Calculated properties

r2SCAN+rVV10 run on K4CdAsP [R3m] finished: electron DOS effective mass = 0.28 mₑ, NC (300 K) = 3.6e+18 cm^-3, energy separation to the next conduction band = 1.97 eV, hole eff. mass = 3.5 mₑ, hole density-of-states effective mass = 8.1 mₑ, valence-band effective DOS at room temperature = 5.8e+20 cm^-3
r2SCAN run on Re₂RaO₆ [Cmmm, No. 65] finished: Fermi-level density of states g(EF) in the presence of SOC = 0.33 per eV per atom
r2SCAN+rVV10 run on cesium arsenic bromide (Cs₃As₂Br₉) [P3̄m1, No. 164] finished: electron DOS effective mass = 0.42 mₑ, NC (300 K) = 6.9e+18 cm^-3, energy separation to the next conduction band = 0.62 eV, hole eff. mass = 1.1 mₑ, hole density-of-states effective mass = 2.6 mₑ, valence-band effective DOS at room temperature = 1.1e+20 cm^-3
GW (G₀W₀@r2SCAN) run on ZnMg₃O₄ [Cm, No. 8] finished: calculated bandgap = 5.38 eV
r2SCAN run on Ca2AgAu3Zn4 [P-4m2] finished: 4d-projected electron count per Ag site in the occupied bands = 9.9, DOS-weighted average of E − EF over occupied Ag 4d states = -5.13 eV, 5d-projected electron count per Au site in the occupied bands = 9.8, DOS-weighted average of E − EF over occupied Au 5d states = -4.96 eV, 3d-projected electron count per Zn site in the occupied bands = 10, DOS-weighted average of E − EF over occupied Zn 3d states = -7.58 eV
r2SCAN run on Al₂CuBa [R3̄m, No. 166] finished: avg. Im ε_inter for λ from 800 to 2500 nm = 16
r2SCAN+rVV10 run on C₂₀H₃₂CdN₄O₆S₂ [P1̄, No. 2] finished: hull distance = 164 meV per atom, E_coh = 4.49 eV per atom, calculated density = 1.78 g/cc
r2SCAN shifted to the HSE06 gap run on Ca₈H₂As₄O [I4/mmm, No. 139] finished: calculated offset of the absorption onset above the band gap = 0.33 eV, energy at which direct absorption first reaches 10 per micrometre = 2.86 eV, absorption coefficient at 589 nm from direct transitions = 0.021 per μm, ideal solar cell efficiency for a 0.5 μm thick absorber with direct absorption only = 15.3 %
r2SCAN run on MgAg₆F₈ [R3̄, No. 148] finished: mean Bader effective charge QB of Ag = 0.74 e, mean Bader effective charge QB of Mg = 1.79 e, mean Bader effective charge QB of F = -0.78 e
r2SCAN run on InScSr [P4/nmm, No. 129] finished: wavelength of the dip in reflectivity = 720 nm, reflectivity at the bottom of the spectral dip = 44 %
r2SCAN run on Ir₅MnSc₂B₂ [P4/mbm, No. 127] finished: nearest-neighbour Ir–B distance = 2.18 Å, nearest-neighbour Mn–Ir distance = 2.63 Å, nearest-neighbour Sc–B distance = 2.64 Å
HSE06 run on FrClF4 [C2/c] finished: calculated bandgap = 5.72 eV
r2SCAN+rVV10 run on ReLiRbCl₆ [P3̄1c, No. 163] finished: largest local spin moment inside an integration sphere = 1.83 μ_B
r2SCAN run on CdAu₂Y [Fm3̄m, No. 225] finished: DOS at EF = 0.48 per eV per atom
r2SCAN+U run on MgFe4(PO4)4 [P1] finished: hull distance = 96 meV per atom, calculated density = 2.78 g/cc
r2SCAN+rVV10 run on SnHgAg₂Te₂S₂ [C2, No. 5] finished: me*[010] = 0.067 mₑ, electron effective mass in a direction tilted 32 degrees from the perpendicular to the ab plane = 0.085 mₑ, me* at 32° from a = 0.11 mₑ